Computed values

[r2SCAN+U] AgMnO3 (P-1, No. 2): electronic density of states at the Fermi level N(E_F) = 0.062 per eV per atom